DFT results

- HfVAs in Pnma, (210) surface plane: RPBE (remark: on (210), next to Hf and V) E_ads(dissociated CH4, adjacent fragments, RPBE) -0.55 eV
- Sc8Ni2Ru in C2/m, (201) surface: RPBE (remark: on (201), C next to Sc, H to Ru and Sc) E_ads(dissociated CH4, adjacent fragments, RPBE) -0.40 eV
- Cu3Au-type TaIr3, (111) surface plane: RPBE (remark: on (111), next to Ir and Ta) E_ads(dissociated CH4, adjacent fragments, RPBE) 0.16 eV
- FeAl in P4/mmm, (110) surface: RPBE (remark: on (110), C next to Al, H to Fe) E_ads(dissociated CH4, adjacent fragments, RPBE) 0.76 eV